DFT results

DFT-PBEsol gives Mg3Hg4Se7 [R3m] (R3m configuration, 29% heteroatomic pairs) a cell volume per atom of 27.7 A^3/atom.